First-principles data

According to r2SCAN+U, Cs2KTiF6 [Immm] has a total magnetic moment per atom of 0.1 Bohr magnetons per atom.
At the r2SCAN+rVV10 level, PtTe<sub>5</sub> [P2/m] shows a bare intraband plasma frequency ħω_p of 2.85 eV, a minimum Drude plasma frequency over polarization directions of 1.46 eV, a lowest plasmon frequency of 17.92 eV, a plasmonic quality factor −ε<sub>1</sub>/ε<sub>2</sub> at 633 nm of 0.53, a total solar absorptance of an opaque surface of 33 % and a luminous transmittance T<sub>lum</sub> for a 10 nm thin film of 17 %.
At the r²SCAN level, PtCo [Cmcm] shows a ρλ along the worst axis of 13.3 ×10⁻¹⁶ Ω m² and a transport spin polarization P<sub>t</sub> of 55 %.
At the r²SCAN level, ScTa2C3 [Immm] shows a plasma energy ħω_p of 5.35 eV, a v<sub>F</sub>,rms of 7.38 ×10⁵ m/s, a bulk resistivity × electron mean free path of 13.1 ×10⁻¹⁶ Ω m², a minimum plasma frequency of 4.72 eV, a largest principal value of ω<sub>p</sub> of 5.67 eV and a best-axis ρλ of 11.6 ×10⁻¹⁶ Ω m².
At the r²SCAN level, CaRb<sub>2</sub>CsF<sub>5</sub> [Immm] shows an energy spacing of the two uppermost valence bands of 0.00 eV.
According to r²SCAN, MgPt5Sb [P4/mmm] has a Sb quadrupolar coupling constant C<sub>Q</sub> (absolute value) of 15.1 MHz and a highest NQR transition frequency for Sb of 4.53 MHz.
At the r²SCAN level, Pt<sub>2</sub>La<sub>2</sub>Ge [Immm] shows a Fermi-level DOS including spin-orbit effects of 0.30 per eV per atom.
At the r²SCAN level, Al<sub>2</sub>Ni<sub>5</sub>Zr [I4/mmm] shows a g(E<sub>F</sub>) of 0.32 per eV per atom.
According to r²SCAN, C<sub>32</sub>H<sub>28</sub>CaO<sub>14</sub>PbS<sub>4</sub> [C2/m] has an E<sub>g</sub> (r2SCAN, no SOC) of 2.64 eV.
According to r2SCAN+rVV10, La<sub>5</sub>BaTe<sub>6</sub> [C2/m] (remark: metallic, and in good metals electrons carry most of the heat) has a Pugh's ductility index (B/G) of 2.18, a longitudinal elastic wave velocity (v<sub>l</sub>) of 3.75 km s⁻¹, a transverse sound velocity of 2.00 km s⁻¹, a Debye velocity of 2.23 km s⁻¹, a Debye temperature of 203 K and a κ<sub>min</sub> of 0.40 W m⁻¹ K⁻¹.
According to r2SCAN+rVV10, C<sub>12</sub>H<sub>16</sub>Cl<sub>2</sub>N<sub>4</sub>O<sub>5</sub> [P-1] has a N 2p electron count per atom (filled states) of 3.7, an occupied N 2p band center relative to the valence band maximum of -5.93 eV, a Cl 3p electron count per atom (filled states) of 5.7 and an occupied Cl 3p band center relative to the valence band maximum of -0.96 eV.
According to r²SCAN, the 119Sn Mössbauer spectrum of CaPd9Sn2 [P4/mmm] has a δ<sub>IS</sub> (Sn, rel. to CaSnO<sub>3</sub> or SnO<sub>2</sub>) of 1.72 mm/s, a ΔE<sub>Q</sub>(Sn) of 0.16 mm/s, a principal component of the electric field gradient at the tin site of -1.91 ×10²¹ V/m² and an EFG asymmetry parameter η at the Sn site of 0.00.